{"compound": "gaseous NiCp(allyl)", "system": "name: (allyl)(cyclopentadienyl)nickel", "method": "G0W0@ωB97X-D3(BJ)//ωB97X-D3(BJ)", "remark": "not checked against measurements", "binding energy of the occupied level numbered 19 from the HOMO, degenerate sets counted once [eV]": 25.3, "binding energy of the occupied level numbered 20 from the HOMO, degenerate sets counted once [eV]": 26.8}
{"compound": "gaseous V(NMe2)2", "system": "name: bis(dimethylamido)vanadium", "method": "G0W0@ωB97X-D3(BJ)//ωB97X-D3(BJ)", "remark": "not checked against measurements", "binding energy of the occupied level numbered 19 from the HOMO, degenerate sets counted once [eV]": 26.9}
{"compound": "gaseous Al(EtCp)Me", "system": "name: (ethylcyclopentadienyl)(methyl)aluminium", "method": "G0W0@ωB97X-D3(BJ)//ωB97X-D3(BJ)", "remark": "not checked against measurements", "binding energy of the occupied level numbered 19 from the HOMO, degenerate sets counted once [eV]": 20.5, "binding energy of the occupied level numbered 20 from the HOMO, degenerate sets counted once [eV]": 21.4, "binding energy of the occupied level numbered 21 from the HOMO, degenerate sets counted once [eV]": 22.5, "binding energy of the occupied level numbered 22 from the HOMO, degenerate sets counted once [eV]": 24.8, "binding energy of the occupied level numbered 23 from the HOMO, degenerate sets counted once [eV]": 27.3}
{"compound": "gaseous Ta(iPr)F4", "system": "name: tetrafluoro(isopropyl)tantalum", "method": "G0W0@ωB97X-D3(BJ)//ωB97X-D3(BJ)", "remark": "not checked against measurements", "binding energy of the occupied level numbered 19 from the HOMO, degenerate sets counted once [eV]": 35.9, "binding energy of the occupied level numbered 20 from the HOMO, degenerate sets counted once [eV]": 36.6}